Task: estimate the r2SCAN molecular dynamics result for one impact of a neutral 15 eV Ar atom on initially adsorbate-free p(2×2) asymmetric-dimer Si(100) slab with Cl added at an areal density of 10.2 nm⁻² (incident along the normal, aimed at a point 0.1 Å from the highest Si atom, on a line that passes 1.85 Å from Cl 1.0 Å above the top and 0.10 Å from Si at the top, slab at 0 K) (remark: one trajectory, not a mean).
Answer: kinetic energy of the remaining atoms at the end of the simulation (533 fs) 2.67 eV, potential energy change at the end of the simulation (533 fs) 6.40 eV and energy dissipated by the damping representing the surrounding solid by the end of the 533 fs run 3.13 eV

Task: estimate the r2SCAN molecular dynamics result for one impact of a neutral 25 eV Cl atom on pristine amorphous InGaZnO4 surface (incident along the normal, on a line that passes 0.86 Å from O 2.0 Å below the top and 1.02 Å from Zn 2.0 Å below the top, slab at 0 K) (remark: one trajectory, not a mean; a learned potential made the glass).
Answer: kinetic energy of the remaining atoms at the end of the simulation (270 fs) 8.61 eV, potential energy change at the end of the simulation (270 fs) 12.36 eV and energy dissipated by the damping representing the surrounding solid by the end of the 270 fs run 3.57 eV

Q: What does r2SCAN molecular dynamics give for one impact of a neutral 25 eV Ar atom on monolayer of WSe2 (incident along the normal, on a line that passes 0.51 Å from Se at the top and 1.48 Å from W 1.7 Å below the top, slab at 0 K) (remark: one trajectory, not a mean)?
A: The kinetic energy of the remaining atoms at the end of the simulation (373 fs) is 4.94 eV, the potential energy change at the end of the simulation (373 fs) is 11.91 eV and the energy dissipated by the damping representing the surrounding solid by the end of the 373 fs run is 1.08 eV.

Q: What does r2SCAN molecular dynamics give for one impact of a neutral 35 eV Ar atom on rearranged form of amorphous Si3N4 with NH2 and NH (incident along the normal, aimed at a point 0.1 Å from the highest Si atom, on a line that passes 0.60 Å from H 0.7 Å above the top and 0.66 Å from N at the top, slab at 0 K) (remark: the total energy wasn't well conserved; one trajectory, not a mean; a learned potential made the glass)?
A: The kinetic energy of the remaining atoms at the end of the simulation (287 fs) is 9.38 eV, the potential energy change at the end of the simulation (287 fs) is 15.16 eV and the energy dissipated by the damping representing the surrounding solid by the end of the 287 fs run is 10.65 eV.

Q: What does r2SCAN molecular dynamics give for one impact of a neutral 25 eV Kr atom on amorphous SiO2 with fluorine, reconstructed (incident along the normal, on a line that passes 0.56 Å from F 1.4 Å below the top and 0.92 Å from Si 2.3 Å below the top, slab at 0 K) (remark: the total energy wasn't well conserved; the slab is thin for this impact; one trajectory, not a mean; a learned potential made the glass)?
A: The kinetic energy of the remaining atoms at the end of the simulation (491 fs) is 4.17 eV, the potential energy change at the end of the simulation (491 fs) is 6.75 eV and the energy dissipated by the damping representing the surrounding solid by the end of the 491 fs run is 13.11 eV.

Task: estimate the r2SCAN molecular dynamics result for one impact of a neutral 5 eV F atom on uncovered Cu(111) substrate (incident along the normal, on a line that passes 0.71 Å from Cu at the top and 1.90 Å from Cu at the top, slab at 0 K) (remark: the total energy wasn't well conserved; one trajectory, not a mean).
Answer: kinetic energy of the remaining atoms at the end of the simulation (703 fs) 1.61 eV, potential energy change at the end of the simulation (703 fs) -1.50 eV and energy dissipated by the damping representing the surrounding solid by the end of the 703 fs run 4.84 eV

Q: What does r2SCAN molecular dynamics give for one impact of a neutral 25 eV Kr atom on slab of Si0.5Ge0.5(100)-(2×1) with one Cl at each end of every surface dimer (incident along the normal, aimed at a point 0.1 Å from the highest Si atom, on a line that passes 0.64 Å from Cl 1.9 Å above the top and 0.10 Å from Si at the top, slab at 0 K) (remark: one trajectory, not a mean)?
A: The kinetic energy of the remaining atoms at the end of the simulation (546 fs) is 4.98 eV, the potential energy change at the end of the simulation (546 fs) is 11.05 eV and the energy dissipated by the damping representing the surrounding solid by the end of the 546 fs run is 7.85 eV.

Q: What does r2SCAN molecular dynamics give for one impact of a neutral 25 eV Kr atom on fluorinated monoclinic HfO2(-111) surface with 18.3 F atoms per nm² (incident along the normal, aimed at a point 0.1 Å from the highest Hf atom, on a line that passes 0.54 Å from F 1.8 Å above the top and 0.10 Å from Hf at the top, slab at 0 K) (remark: one trajectory, not a mean)?
A: The kinetic energy of the remaining atoms at the end of the simulation (297 fs) is 7.96 eV, the potential energy change at the end of the simulation (297 fs) is 8.87 eV and the energy dissipated by the damping representing the surrounding solid by the end of the 297 fs run is 6.30 eV.